DFT results

ωB97M-V//ωB97X-D3(BJ) predicts that Ni(acac)2(g) + NH2(g) → Ni(CH3C(O)CHC(CH2)O)(acac)(g) + NH3(g) (acac: acetylacetonate) (remark: this method missed its lab check on activation energies; a ground state's spin is unsure) has a Δ‡H at 298 K (quartet path, vs. separated reactants) of 26.3 kJ mol⁻¹. ωB97M-V//ωB97X-D3(BJ) gives the gas-phase proton-transfer reaction Mo(CH2CHCH2)4 + N2H4 → Mo(CH2CHCH2)3(NH2NH) + CH3CHCH2 (remark: this method missed its lab check on activation energies) a ΔH‡(298 K) relative to separated reactants on the singlet surface of 98.5 kJ mol⁻¹.